Relaxed structures from a DFT study of these cases:
- interstitial B in CoSi2 (Fm-3m); B takes a site of Co and pushes that atom out
- a neutral Co vacancy in CoSi2 (Fm-3m)
- B trapped at a vacancy of Co in CoSi2 (Fm-3m)
- a neutral Si vacancy in CoSi2 (Fm-3m)
- B trapped at a vacancy of Si in CoSi2 (Fm-3m)
- B migration by the interstitial mechanism in CoSi2 (Fm-3m); at rest B takes a site of Co and pushes that atom out

They can include metastable forms, forms that only their symmetry keeps from distorting, and reference structures, such as a clean host or a free molecule. Many lattices were held, and may come from another functional. Learned potentials proposed many of the starting structures, and made any amorphous part.

A supercell (1 B, 64 Co and 128 Si atoms), relaxed in r2SCAN:
193
Lattice="0 10.6274 10.6274 10.6274 0 10.6274 10.6274 10.6274 0" pbc="T T T"
Co 7.967 7.966 0.005
Co 2.665 2.656 0.073
Si 3.988 4.101 1.212
Si 1.275 1.251 1.251
Si 6.647 6.662 1.333
Si 9.298 9.294 1.328
Co 2.665 0.073 2.655
Co 0.162 2.656 2.656
Co 2.984 2.656 2.656
Co 2.666 5.239 2.656
Co 7.92 5.268 2.657
Co 7.995 10.648 2.656
Si 6.603 3.972 3.972
Si 9.286 6.63 3.974
Si 3.986 6.667 3.984
Si 6.644 6.66 3.982
Si 6.654 9.31 3.979
Si 9.295 9.29 3.982
Si 11.957 9.294 3.979
Si 9.331 11.963 3.978
Si 3.989 1.212 4.1
Si 1.277 4.062 4.061
Si 3.989 4.102 4.102
Si 11.903 11.878 4.059
Co 2.666 2.656 5.239
Co 7.92 2.657 5.268
Co 5.337 5.31 5.309
Co 10.619 5.312 5.312
Co 7.97 7.97 5.308
Co 5.319 10.628 5.312
Co 10.607 10.597 5.342
Co 7.995 13.283 5.29
Si 9.286 3.975 6.629
Si 3.992 6.642 6.641
Si 6.649 6.65 6.649
Si 9.296 6.638 6.638
Si 11.959 6.641 6.641
Si 3.986 9.302 6.642
Si 6.641 9.299 6.638
Si 11.96 9.289 6.647
Si 14.62 9.3 6.644
Si 6.652 11.964 6.633
Si 9.295 11.953 6.645
Si 11.956 11.962 6.649
Si 9.298 14.614 6.648
Si 11.956 14.607 6.646
Si 6.647 1.334 6.662
Si 3.986 3.984 6.667
Si 6.644 3.982 6.66
Si 1.338 6.652 6.652
Si 9.284 9.286 6.659
Si 14.609 11.959 6.664
Co 7.967 0.005 7.966
Co 7.97 5.309 7.97
Co 0 7.968 7.968
Co 5.314 7.971 7.971
Co 10.63 7.972 7.972
Co 15.939 7.969 7.969
Co 7.97 10.634 7.974
Co 13.285 10.636 7.968
Co 10.626 13.285 7.976
Co 15.936 13.284 7.975
Co 7.967 15.933 7.97
Co 13.287 15.932 7.967
Si 9.298 1.329 9.293
Si 6.654 3.979 9.31
Si 9.295 3.982 9.29
Si 11.956 3.98 9.293
Si 3.986 6.642 9.302
Si 6.641 6.638 9.299
Si 11.96 6.647 9.289
Si 14.62 6.644 9.3
Si 9.283 6.66 9.286
Si 1.336 9.291 9.291
Si 3.989 9.295 9.295
Si 6.648 9.296 9.296
Si 9.296 9.299 9.299
Si 11.959 9.304 9.304
Si 14.61 9.299 9.298
Si 17.272 9.302 9.302
Si 3.982 11.96 9.275
Si 6.642 11.956 9.279
Si 9.285 11.971 9.316
Si 11.951 11.953 9.305
Si 14.616 11.957 9.313
Si 17.277 11.961 9.306
Si 6.645 14.612 9.281
Si 9.28 14.599 9.312
Si 11.956 14.618 9.309
Si 14.611 14.612 9.309
Si 9.298 17.269 9.301
Si 11.956 17.264 9.298
Co 7.995 2.656 10.648
Co 5.319 5.312 10.628
Co 10.607 5.343 10.597
Co 7.97 7.974 10.634
Co 13.285 7.969 10.636
Co 5.336 10.632 10.632
Co 10.62 10.63 10.63
Co 15.948 10.629 10.629
Co 13.283 13.284 10.63
Co 5.336 15.935 10.633
Co 10.618 15.94 10.628
Co 13.285 18.599 10.634
Co 7.919 13.284 10.673
Si 3.985 11.837 11.836
Si 11.903 4.059 11.878
Si 14.61 17.254 11.95
Si 9.331 3.978 11.962
Si 6.652 6.633 11.964
Si 9.295 6.645 11.953
Si 11.956 6.649 11.962
Si 14.609 6.665 11.959
Si 3.982 9.275 11.96
Si 6.642 9.279 11.955
Si 9.285 9.316 11.971
Si 11.951 9.305 11.953
Si 14.616 9.314 11.956
Si 17.277 9.306 11.961
Si 6.599 11.974 11.974
Si 9.305 11.956 11.956
Si 11.955 11.957 11.957
Si 14.613 11.953 11.953
Si 17.275 11.959 11.959
Si 19.955 11.957 11.957
Si 6.599 14.594 11.974
Si 9.309 14.616 11.959
Si 11.95 14.613 11.952
Si 14.618 14.615 11.958
Si 17.269 14.608 11.952
Si 9.28 17.252 11.966
Si 11.956 17.262 11.955
Si 11.952 19.917 11.956
Co 7.995 5.29 13.283
Co 10.626 7.976 13.285
Co 15.936 7.976 13.284
Co 13.283 10.63 13.284
Co 7.919 10.674 13.284
B 5.318 13.284 13.284
Co 10.627 13.284 13.284
Co 15.945 13.284 13.284
Co 13.283 15.938 13.284
Co 10.626 18.591 13.283
Co 15.935 18.592 13.283
Si 9.298 6.648 14.614
Si 11.956 6.646 14.606
Si 6.645 9.281 14.611
Si 9.28 9.313 14.598
Si 11.956 9.309 14.618
Si 14.611 9.31 14.612
Si 6.599 11.974 14.594
Si 9.309 11.959 14.616
Si 11.95 11.952 14.613
Si 14.618 11.958 14.614
Si 17.269 11.952 14.608
Si 9.306 14.611 14.61
Si 11.955 14.617 14.616
Si 14.611 14.608 14.608
Si 17.274 14.613 14.612
Si 19.956 14.603 14.603
Si 11.949 17.259 14.611
Si 14.614 17.258 14.615
Si 17.276 17.257 14.601
Si 14.607 19.901 14.605
Co 7.967 7.971 15.933
Co 13.287 7.967 15.932
Co 5.336 10.633 15.935
Co 10.618 10.628 15.939
Co 13.283 13.284 15.938
Co 15.945 15.938 15.938
Co 13.285 18.6 15.932
Co 21.235 15.97 15.97
Si 9.298 9.301 17.268
Si 11.956 9.298 17.264
Si 9.28 11.967 17.252
Si 11.956 11.955 17.262
Si 14.61 11.95 17.254
Si 11.95 14.611 17.258
Si 14.614 14.616 17.258
Si 17.276 14.601 17.256
Si 14.607 17.265 17.264
Si 17.27 17.267 17.267
Si 19.906 17.281 17.281
Si 17.271 19.919 17.271
Co 13.285 10.634 18.598
Co 10.626 13.283 18.591
Co 15.936 13.283 18.592
Co 13.285 15.932 18.6
Si 11.951 11.956 19.917
Si 14.608 14.606 19.901
Si 17.271 17.272 19.919
Si 19.905 19.908 19.907
Co 21.233 21.223 21.222

A supercell (1 B, 64 Co and 128 Si atoms), relaxed in r2SCAN:
193
Lattice="0 10.6274 10.6274 10.6274 0 10.6274 10.6274 10.6274 0" pbc="T T T"
Co 2.695 2.657 0.038
Co 10.625 10.626 -0.001
Si 1.315 1.329 1.329
Si 3.992 3.975 1.335
Si 6.645 6.653 1.331
Si 9.299 9.306 1.324
Co 2.695 0.038 2.657
Co 0 2.655 2.655
Co 2.699 5.275 2.664
Co 7.928 5.27 2.727
Co 7.971 10.621 2.665
Si 6.547 3.89 3.89
Si 6.579 6.711 3.922
Si 9.351 6.694 3.911
Si 3.992 1.335 3.975
Si 1.31 3.986 3.987
Si 3.989 3.986 3.986
Si 3.987 6.654 3.988
Si 6.649 9.298 3.992
Si 9.292 9.292 3.988
Si 11.971 9.314 3.975
Si 9.299 11.959 3.987
Si 11.941 11.951 3.986
Co 2.699 2.663 5.275
Co 7.928 2.727 5.271
Co 0.002 5.312 5.312
Co 5.384 5.271 5.271
Co 7.974 5.317 5.317
Co 10.548 5.311 5.311
Co 7.968 7.891 5.311
Co 2.663 7.958 5.313
Co 5.321 10.621 5.314
Co 10.62 10.621 5.311
Co 7.969 13.282 5.312
Si 1.326 6.643 6.643
Si 3.994 6.626 6.627
Si 11.954 6.64 6.64
Si 3.981 9.306 6.643
Si 6.645 9.292 6.636
Si 9.296 9.297 6.64
Si 11.959 9.302 6.638
Si 14.623 9.308 6.629
Si 6.644 11.959 6.642
Si 9.297 11.954 6.64
Si 11.965 11.966 6.629
Si 9.3 14.614 6.644
Si 11.96 14.599 6.63
Si 6.645 1.331 6.654
Si 6.579 3.922 6.711
Si 9.351 3.91 6.694
Si 3.987 3.988 6.654
Si 6.567 6.694 6.694
Si 9.363 6.706 6.706
Si 14.604 11.948 6.652
Co 7.968 5.311 7.891
Co 2.663 5.312 7.958
Co -0.001 7.969 7.969
Co 5.29 7.99 7.99
Co 10.652 7.996 7.996
Co 15.939 7.97 7.971
Co 7.968 10.621 7.964
Co 13.285 10.628 7.966
Co 5.312 13.283 7.97
Co 10.627 13.282 7.971
Co 15.918 13.261 7.993
Co 7.969 15.939 7.972
Si 9.299 1.324 9.306
Si 6.649 3.992 9.299
Si 9.292 3.988 9.292
Si 11.971 3.975 9.315
Si 3.981 6.642 9.306
Si 6.645 6.635 9.292
Si 9.296 6.64 9.297
Si 11.959 6.637 9.303
Si 14.623 6.629 9.309
Si 1.329 9.299 9.3
Si 3.981 9.318 9.318
Si 6.632 9.314 9.315
Si 9.294 9.303 9.303
Si 11.971 9.314 9.314
Si 14.612 9.296 9.296
Si 17.277 9.3 9.3
Si 14.601 11.944 9.316
Si 17.27 11.947 9.303
Si 3.986 11.956 9.286
Si 6.643 11.951 9.284
Si 9.286 11.966 9.309
Si 11.953 11.955 9.296
Si 6.643 14.614 9.281
Si 9.287 14.599 9.303
Si 11.957 14.62 9.3
Si 14.604 14.613 9.304
Si 9.3 17.27 9.296
Si 11.953 17.261 9.297
Co 7.971 2.665 10.621
Co 5.322 5.314 10.621
Co 10.62 5.311 10.621
Co 7.968 7.964 10.621
Co 13.285 7.965 10.629
Co 10.622 10.628 10.629
Co 15.946 10.628 10.628
Co 13.285 13.288 10.628
Co 10.615 15.94 10.633
Co 7.97 18.585 10.633
Co 13.283 18.595 10.626
Co 5.314 10.665 10.665
Co 7.931 13.291 10.67
Co 5.321 15.902 10.67
Si 14.604 6.652 11.948
Si 14.601 9.315 11.945
Si 17.27 9.303 11.947
Si 9.308 11.947 11.948
Si 11.972 11.944 11.945
Si 11.96 14.613 11.947
Si 9.299 3.987 11.959
Si 11.941 3.986 11.951
Si 6.644 6.642 11.959
Si 9.297 6.64 11.954
Si 11.965 6.628 11.966
Si 3.986 9.286 11.956
Si 6.643 9.284 11.951
Si 9.286 9.308 11.966
Si 11.953 9.296 11.955
Si 3.989 11.959 11.96
Si 6.631 11.963 11.963
Si 14.611 11.954 11.955
Si 17.277 11.958 11.959
Si 19.918 11.951 11.951
Si 6.642 14.613 11.96
Si 9.31 14.616 11.958
Si 14.615 14.62 11.959
Si 17.266 14.609 11.955
Si 9.283 17.253 11.965
Si 11.963 17.27 11.952
Si 14.608 17.261 11.952
Si 11.975 19.945 11.951
Co 7.969 5.312 13.283
Co 5.312 7.97 13.283
Co 10.627 7.97 13.283
Co 15.918 7.993 13.261
Co 13.285 10.628 13.288
Co 7.931 10.669 13.291
B 5.283 13.254 13.254
Co 10.65 13.261 13.261
Co 15.941 13.284 13.284
Co 13.278 15.941 13.293
Co 10.647 18.618 13.261
Si 9.368 14.55 14.55
Si 9.3 6.644 14.614
Si 11.96 6.63 14.599
Si 6.643 9.281 14.614
Si 9.287 9.302 14.599
Si 11.957 9.3 14.62
Si 14.604 9.303 14.613
Si 11.96 11.947 14.613
Si 6.643 11.96 14.613
Si 9.31 11.958 14.616
Si 14.615 11.959 14.62
Si 17.266 11.954 14.609
Si 11.955 14.619 14.619
Si 14.611 14.609 14.609
Si 17.272 14.615 14.615
Si 19.922 14.61 14.61
Si 11.949 17.263 14.616
Si 14.615 17.27 14.615
Si 17.267 17.265 14.61
Si 14.608 19.911 14.614
Co 7.969 7.972 15.94
Co 10.615 10.633 15.94
Co 5.32 10.67 15.902
Co 13.278 13.293 15.941
Co 15.94 15.94 15.94
Co 13.278 18.591 15.939
Si 9.3 9.296 17.27
Si 11.954 9.297 17.261
Si 9.283 11.964 17.254
Si 11.963 11.952 17.27
Si 14.608 11.951 17.262
Si 11.949 14.616 17.263
Si 14.615 14.615 17.27
Si 17.267 14.61 17.265
Si 14.611 17.267 17.267
Si 17.271 17.271 17.271
Si 19.923 17.266 17.267
Si 17.256 19.93 17.258
Co 7.97 10.633 18.585
Co 13.283 10.626 18.596
Co 10.647 13.261 18.618
Co 13.278 15.939 18.591
Si 11.975 11.951 19.945
Si 14.608 14.614 19.912
Si 17.256 17.258 19.93
Si 19.918 19.924 19.924

A supercell (1 B, 63 Co and 128 Si atoms), relaxed in r2SCAN:
192
Lattice="0 10.6274 10.6274 10.6274 0 10.6274 10.6274 10.6274 0" pbc="T T T"
Co 2.617 2.618 0.001
Co 5.313 5.314 0
Co 8.009 8.01 0.001
Si 1.32 1.32 1.321
Si 3.977 3.977 1.32
Si 6.653 6.654 1.319
Si 9.307 9.31 1.319
Co 2.617 -0.001 2.618
Co -0.001 2.617 2.618
Co 10.626 8.011 2.617
Co 8.009 10.627 2.618
Co 5.311 2.657 2.657
Co 2.656 5.312 2.657
Co 7.97 5.316 2.657
Co 5.316 7.971 2.657
Si 3.977 1.32 3.977
Si 1.319 3.977 3.977
Si 3.982 3.982 3.983
Si 6.644 3.986 3.986
Si 3.986 6.644 3.986
Si 6.641 6.641 3.983
Si 9.31 6.653 3.976
Si 6.652 9.31 3.977
Si 9.296 9.297 3.999
Si 11.958 9.301 4
Si 9.3 11.959 4
Si 11.955 11.955 3.998
Co 5.313 0 5.314
Co 2.656 2.656 5.312
Co 7.97 2.656 5.316
Co -0.001 5.313 5.314
Co 5.314 5.314 5.315
Co 10.627 5.314 5.313
Co 2.655 7.971 5.317
Co 7.971 7.971 5.312
Co 13.283 7.971 5.31
Co 5.313 10.627 5.314
Co 10.627 10.627 5.316
Si 3.985 3.986 6.645
Si 6.641 3.982 6.641
Si 3.982 6.641 6.642
Si 6.643 6.644 6.644
Si 9.296 6.64 6.641
Si 11.959 6.643 6.644
Si 6.639 9.296 6.641
Si 9.3 9.3 6.646
Si 11.955 9.296 6.643
Si 14.614 9.3 6.644
Si 6.643 11.96 6.644
Si 9.295 11.956 6.643
Si 11.959 11.96 6.646
Si 14.61 11.954 6.64
Si 9.299 14.615 6.644
Si 11.954 14.611 6.64
Si 6.653 1.318 6.654
Si 9.31 3.976 6.653
Si 1.318 6.654 6.654
Si 3.976 9.31 6.653
Co 8.008 -0.001 8.009
Co 10.626 2.617 8.01
Co 5.316 2.656 7.971
Co 2.655 5.317 7.971
Co 7.971 5.311 7.971
Co 13.283 5.31 7.971
Co -0.002 8.009 8.01
Co 5.311 7.971 7.972
Co 10.627 7.97 7.971
Co 15.942 7.97 7.971
Co 2.617 10.627 8.01
Co 7.97 10.628 7.971
Co 13.284 10.627 7.971
Co 10.627 13.284 7.971
Si 9.309 1.316 9.309
Si 6.653 3.975 9.312
Si 9.296 3.998 9.297
Si 11.959 4 9.3
Si 6.64 6.64 9.296
Si 9.3 6.645 9.3
Si 11.955 6.642 9.296
Si 14.614 6.644 9.3
Si 3.975 6.654 9.312
Si 1.315 9.311 9.31
Si 3.998 9.297 9.297
Si 6.645 9.3 9.3
Si 9.296 9.297 9.297
Si 11.958 9.301 9.301
Si 14.609 9.295 9.295
Si 17.256 9.299 9.299
Si 4 11.959 9.301
Si 6.642 11.956 9.296
Si 9.3 11.958 9.301
Si 11.953 11.953 9.296
Si 14.612 11.958 9.299
Si 17.254 11.954 9.296
Si 6.643 14.615 9.3
Si 9.294 14.609 9.295
Si 11.958 14.612 9.299
Si 14.61 14.611 9.295
Si 9.298 17.257 9.299
Si 11.953 17.255 9.295
B 10.627 0.002 10.625
Co 8.011 2.616 10.628
Co 5.313 5.313 10.627
Co 10.627 5.314 10.627
Co 2.615 8.011 10.628
Co 7.97 7.97 10.628
Co 13.284 7.97 10.627
Co 5.315 10.627 10.627
Co 10.626 10.627 10.627
Co 15.939 10.627 10.627
Co 7.97 13.284 10.627
Co 13.284 13.284 10.627
Co 10.627 15.94 10.627
Si 19.938 11.943 11.944
Si 17.278 14.6 11.944
Si 14.6 17.279 11.944
Si 11.942 19.939 11.944
Si 9.3 4 11.96
Si 11.955 3.998 11.956
Si 6.643 6.643 11.96
Si 9.296 6.642 11.956
Si 11.959 6.645 11.96
Si 14.61 6.639 11.955
Si 4 9.3 11.959
Si 6.642 9.296 11.956
Si 9.3 9.301 11.958
Si 11.953 9.296 11.954
Si 14.611 9.299 11.959
Si 17.253 9.295 11.954
Si 3.998 11.955 11.956
Si 6.645 11.959 11.96
Si 9.296 11.954 11.954
Si 11.957 11.957 11.957
Si 14.608 11.954 11.954
Si 17.256 11.957 11.958
Si 6.639 14.61 11.955
Si 9.298 14.612 11.958
Si 11.954 14.609 11.954
Si 14.614 14.614 11.958
Si 9.294 17.254 11.954
Si 11.957 17.257 11.958
Co 10.627 7.97 13.284
Co 7.97 10.627 13.284
Co 13.284 10.627 13.284
Co 10.626 13.284 13.284
Co 15.942 13.283 13.283
Co 13.282 15.943 13.283
Co 18.597 15.938 13.284
Co 15.937 18.598 13.284
Si 9.299 6.644 14.615
Si 11.954 6.639 14.611
Si 6.643 9.3 14.615
Si 9.294 9.295 14.609
Si 11.958 9.299 14.612
Si 14.61 9.295 14.611
Si 17.277 11.944 14.602
Si 6.639 11.954 14.611
Si 9.298 11.958 14.612
Si 11.954 11.954 14.609
Si 14.614 11.958 14.614
Si 9.294 14.611 14.611
Si 11.958 14.614 14.614
Si 14.61 14.611 14.61
Si 17.271 14.613 14.613
Si 19.935 14.6 14.601
Si 11.943 17.279 14.601
Si 14.612 17.272 14.613
Si 17.268 17.268 14.61
Si 14.6 19.935 14.601
Co 10.627 10.627 15.939
Co 13.283 13.283 15.943
Co 18.598 13.283 15.938
Co 15.939 15.94 15.94
Co 18.597 18.597 15.943
Si 9.298 9.299 17.256
Si 11.953 9.295 17.254
Si 14.601 11.944 17.278
Si 9.294 11.954 17.254
Si 11.957 11.958 17.256
Si 11.943 14.601 17.278
Si 14.613 14.613 17.272
Si 17.268 14.61 17.268
Si 14.609 17.268 17.268
Si 17.271 17.271 17.272
Si 19.934 17.277 17.277
Si 17.276 19.934 17.277
Co 15.937 13.284 18.598
Co 18.597 15.943 18.598
Si 11.945 11.946 19.936
Si 14.6 14.6 19.936
Si 17.277 17.277 19.935
Si 19.933 19.934 19.933

A supercell (1 B, 64 Co and 127 Si atoms), relaxed in r2SCAN:
192
Lattice="0 10.6274 10.6274 10.6274 0 10.6274 10.6274 10.6274 0" pbc="T T T"
Co 5.27 5.258 0.014
Co 8.025 8.013 0.013
Co 0.222 0.327 0.223
Co 2.328 2.436 0.223
Si 3.926 3.924 1.335
Si 6.644 6.642 1.31
Si 9.363 9.359 1.332
B 1.621 1.03 1.627
Co 0.221 2.437 2.33
Co 5.288 2.643 2.652
Co 7.968 5.318 2.65
Co 10.643 7.999 2.652
Si 1.335 3.925 3.928
Si 12.009 11.902 3.93
Si 9.363 11.953 3.925
Si 4.035 1.301 4.036
Si 3.979 3.994 3.979
Si 6.633 3.986 3.978
Si 6.639 6.643 3.977
Si 3.983 6.65 3.984
Si 9.304 6.655 3.978
Si 6.637 9.305 3.982
Si 9.288 9.304 3.978
Si 11.992 9.251 4.036
Co 2.651 2.643 5.289
Co 7.964 2.659 5.306
Co 0.013 5.258 5.271
Co 5.307 5.318 5.308
Co 10.626 5.321 5.307
Co 7.969 7.98 5.308
Co 10.644 10.634 5.287
Co 8.026 13.269 5.27
Si 3.977 3.986 6.634
Si 6.631 3.985 6.632
Si 9.28 4.006 6.627
Si 1.309 6.643 6.645
Si 3.976 6.643 6.64
Si 6.631 6.657 6.632
Si 9.297 6.65 6.631
Si 3.981 9.305 6.638
Si 6.639 9.308 6.639
Si 9.305 9.311 6.634
Si 11.961 9.292 6.639
Si 9.311 11.942 6.639
Si 14.616 11.948 6.64
Si 6.643 11.977 6.644
Si 11.966 11.952 6.64
Si 9.305 14.609 6.645
Si 11.967 14.599 6.639
Si 6.668 1.326 6.669
Si 11.962 6.616 6.671
Si 14.633 9.279 6.671
Co 10.606 2.675 7.942
Co 8.015 0 8.015
Co 5.305 2.659 7.965
Co 2.65 5.318 7.969
Co 7.953 5.334 7.953
Co 0.012 8.013 8.026
Co 5.307 7.98 7.969
Co 10.627 7.978 7.964
Co 7.968 10.636 7.969
Co 13.288 10.623 7.967
Co 5.269 13.269 8.027
Co 10.633 13.279 7.967
Co 7.983 15.927 7.984
Si 9.314 1.356 9.316
Si 6.626 4.006 9.281
Si 9.273 4.006 9.274
Si 11.928 3.968 9.316
Si 14.617 6.631 9.31
Si 3.977 6.656 9.305
Si 6.63 6.651 9.298
Si 9.281 6.661 9.282
Si 11.951 6.651 9.29
Si 3.977 9.304 9.289
Si 6.633 9.311 9.306
Si 9.293 9.302 9.293
Si 11.958 9.304 9.3
Si 14.615 9.29 9.293
Si 17.28 9.296 9.31
Si 6.638 11.942 9.312
Si 11.958 11.949 9.293
Si 9.3 11.959 9.301
Si 14.61 11.957 9.299
Si 17.255 11.955 9.288
Si 6.644 14.609 9.306
Si 9.307 14.601 9.308
Si 11.957 14.617 9.301
Si 14.605 14.616 9.294
Si 9.305 17.268 9.306
Si 11.966 17.272 9.31
Si 1.331 9.359 9.364
Si 3.924 11.954 9.365
Co 7.941 2.675 10.607
Co 5.306 5.321 10.627
Co 10.606 5.34 10.607
Co 2.651 7.999 10.644
Co 7.963 7.978 10.628
Co 13.286 7.972 10.62
Co 5.286 10.635 10.645
Co 10.627 10.629 10.628
Co 15.938 10.623 10.619
Co 7.966 13.279 10.633
Co 13.281 13.285 10.628
Co 10.633 15.948 10.634
Si 9.315 3.968 11.929
Si 11.939 4.127 11.94
Si 17.233 11.964 11.948
Si 19.786 11.971 11.938
Si 6.67 6.616 11.963
Si 14.61 6.646 11.956
Si 9.289 6.651 11.952
Si 11.95 6.679 11.951
Si 4.035 9.252 11.992
Si 6.638 9.292 11.962
Si 9.299 9.304 11.959
Si 11.952 9.301 11.953
Si 14.613 9.302 11.955
Si 17.263 9.298 11.955
Si 3.928 11.902 12.01
Si 9.292 11.949 11.958
Si 6.639 11.953 11.967
Si 11.958 11.956 11.959
Si 14.605 11.951 11.951
Si 6.639 14.599 11.968
Si 9.3 14.617 11.958
Si 11.956 14.616 11.957
Si 14.611 14.616 11.958
Si 17.255 14.617 11.95
Si 9.309 17.272 11.967
Si 11.964 17.277 11.965
Si 14.615 17.27 11.961
Si 12.009 19.984 12.011
Co 13.273 5.327 13.274
Co 10.619 7.972 13.287
Co 15.942 7.97 13.275
Co 7.966 10.623 13.289
Co 13.283 10.626 13.284
Co 18.586 10.638 13.272
Co 10.627 13.285 13.282
Co 15.937 13.289 13.286
Co 13.287 15.945 13.287
Co 18.644 15.892 13.284
Co 15.986 18.55 13.305
Co 13.393 21.149 13.394
Si 20.006 14.532 14.527
Si 9.309 6.631 14.617
Si 11.955 6.646 14.611
Si 6.67 9.279 14.634
Si 9.293 9.291 14.617
Si 11.954 9.302 14.614
Si 14.612 9.295 14.613
Si 6.639 11.948 14.617
Si 9.298 11.957 14.611
Si 11.95 11.951 14.605
Si 14.611 11.958 14.612
Si 17.264 11.951 14.609
Si 9.293 14.616 14.606
Si 11.957 14.616 14.611
Si 14.614 14.611 14.615
Si 17.28 14.601 14.617
Si 14.633 17.241 14.634
Si 17.308 17.226 14.625
Si 11.96 17.27 14.616
Si 14.692 19.844 14.693
Co 13.274 7.97 15.943
Co 10.618 10.623 15.939
Co 15.941 10.637 15.942
Co 13.285 13.289 15.938
Co 15.961 15.913 15.962
Co 13.304 18.55 15.987
Co 18.621 18.575 15.962
Co 15.985 21.234 15.986
Si 11.948 11.964 17.235
Si 9.309 9.296 17.281
Si 11.954 9.298 17.264
Si 9.287 11.955 17.256
Si 14.608 11.951 17.265
Si 11.949 14.617 17.256
Si 14.616 14.601 17.281
Si 17.283 14.568 17.284
Si 14.624 17.226 17.309
Si 17.288 17.25 17.289
Si 19.964 17.252 17.283
Si 17.308 19.91 17.309
Co 13.271 10.638 18.588
Co 13.284 15.891 18.645
Co 15.961 18.575 18.622
Si 11.937 11.971 19.788
Si 14.525 14.531 20.007
Si 17.282 17.252 19.965
Si 20.001 20.009 20.002
